low-density amorphous InGaZnO4 (5.53 g/cm³), O atom (bonded to 1 In and 2 Ga; 3.68 Å from the defect) at interstitial H (charge -1; as a hydroxyl; nearest metals Zn at 2.5 Å, Ga at 2.6 Å, In at 2.7 Å, Zn at 2.8 Å and Ga at 3.0 Å) | r2SCAN (remark: not checked against measurements; a learned potential made the glass; the structure isn't a minimum in HSE06; metals trap two of the electrons, and in HSE06 such forms are almost never as stable as charge +1; includes a lasting rearrangement of the glass; without the cell's charged background, about 0.2 eV higher per unit of positive charge; with the core hole its sign may differ) | initial-state oxygen 1s core-electron binding energy minus its mean value in the film without defects 0.17 eV | O 1s binding energy shift in the initial-state approximation, relative to the same atom without the defect -0.11 eV
Ta (Im-3m), free-standing 0.23 nm thick (110) film, 1-atom-thick layer | r2SCAN (remark: not checked against measurements) | formation energy per atom relative to the parent bulk crystal at 0 K 3.049 eV/atom | effective surface energy γ_eff at 0 K (excess energy per nominal area) 3.15 J m⁻²
bare (110) face of tungsten, reaction Hf(MeCp)2Me(OMe) → C14H19HfO* + H* (by C-H scission; Hf(MeCp)2Me(OMe) = methoxo(methyl)bis(methylcyclopentadienyl)hafnium) at a full inhibitor layer of pyridine (bound by pyridine → C5H4N* + ½ H2; 4.7 per nm²), 1.48 nm² slab cell, gas phase at 10 Pa | transition-state theory on rev-vdW-DF2//r2SCAN+rVV10 (remark: not checked against measurements; the inhibitors move aside, over an unknown barrier; with estimated vibrations) | activation energy of the reaction from the adsorbed state, from the local Arrhenius slope at 250 °C 2.47 eV | log10 of the rate constant from the adsorbed state in s⁻¹ at 250 °C -13.1 | log10 of the reaction probability per surface collision at 250 °C -27.2
amorphous In-Ga-Zn oxide (In:Ga:Zn = 4:2:3), O atom (neighbours Zn at 2.09 Å (which has 4 O), In at 2.16 Å (5 O), In at 2.17 Å (6 O), In at 2.22 Å (5 O); 2.58 Å from the defect) at an O vacancy holding one H (charge +1; as H on metal; the missing O was bonded to 3 In and 1 Zn; nearest metals In at 2.1 Å, In at 2.3 Å, Zn at 2.4 Å, In at 2.7 Å and Zn at 3.1 Å) | r2SCAN ΔSCF (remark: not checked against measurements; a learned potential made the glass; without the cell's charged background, about 0.2 eV higher per unit of positive charge) | O 1s binding energy relative to the average for oxygen in the defect-free film -0.19 eV
gas-phase reaction SnCl4(PMe3) → SnCl4 + PMe3 | CCSD(T)//PBE0-D3(BJ) (remark: not checked against measurements) | bond dissociation enthalpy (BDE) at 298 K 76.3 kJ/mol
gas-phase reaction of RhCl(CO) with CH3CH2I giving the oxidative-addition product Rh(C2H5)ClI(CO) | PBE0-D3(BJ)//ωB97X-D3(BJ) (remark: the same calculation in ωB97M-V missed its lab check on activation energies; backside and radical paths weren't searched) | enthalpy of activation at 298 K (singlet pathway, from separated reactants) -40.6 kJ/mol
vacancy-compensated Sr-doped Pca2₁ Hf0.5Zr0.5O2, Sr on 3.12% of cation sites and vacancies on 1.56% of O sites, (111) layer biaxially strained by -1%, one Zr16Hf15SrO63 quasirandom cell, no configurational averaging | PBEsol (remark: not checked against measurements) | εr^S (static, mean) 23.8 | εzz^S (static, z along the film normal) 24.9 | ⟨ε∞⟩ 5.27 | static dielectric constant along the long a axis at fixed strain 20.9 | static dielectric tensor component ε22 at constant strain 25.3 | εc at fixed strain (static, polar axis) 25.2
adsorbate-free Ir (111) facet, N atom (in C6H18N3Sn; bonded to 2 C and Sn) of reacted Sn(NMe2)4 (split into C6H18N3Sn (on Ir) and C2H6N (on Ir)), areal coverage of 0.98 per square nanometer | r2SCAN on r2SCAN+rVV10 geometries (remark: other products may be lower) | Bader charge on N in the ground state -1.26 e
reaction CN* → C* + N* on Si-terminated tetragonal MoSi2(112) | RPBE//rev-vdW-DF2 (remark: the surface itself rearranges; a much lower path may exist) | barrier height from the adsorbed reactant to the transition state 2.33 eV
NH* → H* + N* on Ni(111) | rev-vdW-DF2 (remark: not checked against measurements) | reaction energy at infinite separation of the adsorbed species 0.29 eV
Si(111), with one H on each top Si atom, etch step (*Si)SiF3 + HF(g) + H2O(g) → *SiH + H2O(g) + SiF4(g) (HF breaking the last Si-Si back bond, with H2O as the proton's relay), 1.15 nm² cell | r2SCAN+rVV10 (remark: its k-points omit Γ, so the gap may be too wide) | calculated pre-reaction bandgap of the thin slab with surface states 1.43 eV | calculated electronic band gap of the thin slab in the transition structure, with surface states included 1.43 eV | calculated Eg (thin slab with surface states, after the step, any gaseous product desorbed) 1.43 eV
AlH2F on the Al-terminated (110) surface of Al3Ta | r2SCAN+rVV10//rev-vdW-DF2 (remark: the same calculation in rev-vdW-DF2 missed its lab check) | adsorbate binding energy (negative = attractive) -2.33 eV | formation energy with Al(s), HF(g) and H2(g) as reference states -2.65 eV
reaction Ru(acac)3(g) + 15 SiHCl3(g) → RuSi(s) + 15/2 SiCl4(g) + 13/2 SiCl2(g) + 15/2 C2H2(g) + 7/2 H2(g) + 2 HCl(g) + 6 H2O(g), acac: acetylacetonate | RPBE//rev-vdW-DF2 (remark: this method missed its lab check, putting depositions too far uphill) | ΔE_elec of reaction 23.79 eV | thermodynamic driving force as ΔG of reaction at 200 °C, each gas at 1 bar 10.62 eV | thermodynamic driving force as ΔG of reaction at 300 °C, each gas at 1 bar 8.10 eV | thermodynamic driving force as ΔG of reaction at 400 °C, each gas at 1 bar 5.58 eV
pristine β-Si3N4(0001), etch step COF2(g) → COF (on 1 N and 1 Si) + F (on 1 Si) (COF2 breaking its C-F bond), 1.50 nm² slab model | r2SCAN+rVV10 (remark: the surface is metastable, as it has a lower form; charges from the smooth valence density) | net charge of the gas-derived atoms from Bader analysis of the adsorbed product state -0.62 e
SiCl3OC(CH3)(CHC(CH3)(O))(a) fragmentation to acac(a) + SiCl3(a) on (111)-oriented NiSi2 with a terminating layer of Si, acac: acetylacetonate | harmonic transition-state theory on optB88-vdW//rev-vdW-DF2 (remark: the same calculation in rev-vdW-DF2 missed its lab check on barriers; a lower, chelated state may have been missed; only an estimate, as no saddle converged) | log10 of the forward rate constant in s⁻¹ at 200 °C 0.5 | log10 of the forward rate constant in s⁻¹ at 300 °C 2.7 | log10 of the forward rate constant in s⁻¹ at 400 °C 4.2
C (Fd-3m), Sc_C, defects of charge -1 at 1 × 10²⁰ cm⁻³, no scattering by free electrons or holes | HSE06 (partly with r2SCAN force constants) + T-matrix and Boltzmann transport (remark: the same calculation in r2SCAN missed its lab check on dopants that give free carriers; from a small supercell, whose images affect the defect strongly) | defect contribution to the mean phonon scattering rate at 4 THz 84 ns⁻¹ | defect contribution to the mean phonon scattering rate at 6 THz 52 ns⁻¹ | defect contribution to the mean phonon scattering rate at 8 THz 34 ns⁻¹ | defect contribution to the mean phonon scattering rate at 12 THz 86 ns⁻¹ | defect contribution to the mean phonon scattering rate at 16 THz 190 ns⁻¹ | defect contribution to the mean phonon scattering rate at 24 THz 130 ns⁻¹
P42/nmc tetragonal Hf0.5Zr0.5O2, Bi on 12.5% of cation sites, compensating O vacancies on 3.12% of O sites, unstressed, disorder represented by a single Hf14Zr14Bi4O62 quasirandom cell | LDA (remark: not checked against measurements; the tetragonal cell is distorted, and is tetragonal only on average) | ⟨ε∞⟩ 5.62
GeF3⁺ + H + 2e⁻ channel in electron ionization of gaseous GeHF3 | r2SCAN-D4//ωB97X-D3(BJ) (remark: not checked against measurements) | thermochemical threshold Eth(0 K) 13.66 eV
oxygen diffusion along the (11-21)[1-100] symmetric tilt grain boundary in hexagonal close-packed ruthenium | PBEsol (remark: the same calculation in r2SCAN missed its lab check) | solute segregation energy from the preferred site in bulk ruthenium (negative for binding) -0.63 eV
gas-phase dissociative electron attachment e⁻ + VMe4 → VMe3 + CH3⁻ | B2GP-PLYP-D3(BJ)//ωB97X-D3(BJ) (remark: not checked against measurements) | thermochemical threshold Eth(0 K) 2.39 eV
gas-phase reaction AsMe3 + H2O → AsMe2(OH) + CH4 | CCSD(T)//PBE0-D3(BJ) (remark: not checked against measurements) | reaction enthalpy at 298 K -21.4 kJ/mol
gas-phase dissociative electron attachment e⁻ + Htriaz → triaz⁻ + H, parent molecule: 1,3-diisopropyltriazene, triaz: the neutral radical of the 1,3-diisopropyltriazenido ligand | PBE0-D3(BJ)//ωB97X-D3(BJ) (remark: not checked against measurements) | thermochemical threshold Eth(0 K) 2.01 eV
the gas-phase dissociation ZrOI2 → ZrOI + I | ωB97M-V//ωB97X-D3(BJ) (remark: not checked against measurements) | 0 K bond dissociation energy 3.59 eV
electron-attachment-induced fragmentation of vapor-phase InH2I into InHI⁻ and neutral H | r2SCAN-D4//ωB97X-D3(BJ) (remark: not checked against measurements) | thermochemical threshold Eth(0 K) 0.54 eV